| compound | case | theory | result |
|---|---|---|---|
| neon–bismuth neutral-atom pair in isolation | lowest state identified, negative values mean the bismuth end is negative | scalar-relativistic r2SCAN | dipole moment μ at an interatomic distance of 1.2 Å -3.84 D; dipole moment μ at an interatomic distance of 1.3 Å -3.62 D; dipole moment μ at an interatomic distance of 1.4 Å -3.38 D; dipole moment μ at an interatomic distance of 1.5 Å -3.11 D; dipole moment μ at an interatomic distance of 1.6 Å -2.80 D; dipole moment μ at an interatomic distance of 1.8 Å -2.17 D |
| an isolated pair of neutral Li and I atoms | lowest electronic state found, positive if the I end is positive | scalar-relativistic r2SCAN | dipole moment μ at an interatomic distance of 0.35 Å -0.95 D; dipole moment μ at an interatomic distance of 0.4 Å -1.79 D; dipole moment μ at an interatomic distance of 0.45 Å -2.23 D; dipole moment μ at an interatomic distance of 0.5 Å 0.30 D; dipole moment μ at an interatomic distance of 0.6 Å 1.50 D; dipole moment μ at an interatomic distance of 0.7 Å 1.58 D |
| gaseous RuBr2(CO)2 | name: dibromodicarbonylruthenium | ωB97M-V without VV10//ωB97X-D3(BJ) | permanent dipole moment 0.87 D |
| gaseous Ti(NMe2)3(OiPr) | - | PBE0-D3(BJ) | permanent dipole moment 0.48 D; HOMO level -5.86 eV; computed HOMO/LUMO gap, ΔE_H-L 5.51 eV; zero point energy 899.6 kJ mol⁻¹; standard entropy S° at 298 K 639 J/(mol K); harmonic ν̃ of the most intense IR band 2967 cm⁻¹ |
| gaseous Cr(C5H4Me)2 | from the crystal with space group P21/c, 4 formula units per primitive cell | rev-vdW-DF2 | permanent dipole moment 1.07 D; average length of the Cr–C bonds 2.151 Å |
| gaseous Ru(CH2)Cp(CO)2 | - | ωB97X-D3(BJ) | total dipole moment 3.18 D |
| gaseous Al(CH3)2(OOH) | - | ωB97X-D3(BJ) | total dipole moment 1.83 D |
| gaseous MgCl(NiPr2) | - | PBE0-D3(BJ) | permanent dipole moment 2.95 D; HOMO level -5.77 eV; computed HOMO/LUMO gap, ΔE_H-L 4.86 eV; zero point energy 510.7 kJ mol⁻¹; standard entropy S° at 298 K 461 J/(mol K); harmonic ν̃ of the most intense IR band 1234 cm⁻¹ |